Calculations on H in an interstitial position adjacent to Mg at the Hf position in monoclinic hafnia (P21/c) (total magnetic moment 0 μB for q = +1 and 1 μB for q = 0) with r2SCAN (remark: one charge is never the lowest (negative U); the host also self-traps holes; such energies were too low in their lab check) yield a vertical valence-band-to-defect transition energy, initial charge +1 of 4.34 eV.

Calculations on Sn on In's site next to a vacancy of In in bixbyite In2O3 (Ia-3) (on the In site with 6 O neighbours at a mean 2.18 Å and the In site with 6 O neighbours at a mean 2.19 Å, net spin 2 μB at charge +2 and 1 μB at charge +1) with r2SCAN (remark: one charge would lose its carrier to a band; the host also self-traps holes; such energies were too low in their lab check) yield a vertical valence-band-to-defect transition energy, initial charge +2 of 0.56 eV.

Calculations on H in an interstitial position adjacent to F at the O position in α-quartz silicon dioxide (P3221) (spin magnetic moments of 0 and 1 μB in charge states +2 and +1, respectively, metastable in charge state +1) with r2SCAN (remark: one charge is never the lowest (negative U); the pair isn't bound at some charges; such energies were too low in their lab check) yield a vertical electron photoionization energy of the defect in charge state +1 of 5.53 eV and a vertical emission energy for recombination of a valence band hole with the defect in charge state +1 of 1.08 eV.

Calculations on P on Al's site in wurtzite AlN (P63mc) (net spin 0 μB at charge +2 and 1 μB at charge +1) with HISS (remark: one charge is never the lowest (negative U); such values missed their lab check) yield a vertical electron photoionization energy of the defect in charge state +1 of 3.32 eV and a vertical emission energy for recombination of a valence band hole with the defect in charge state +1 of 3.30 eV.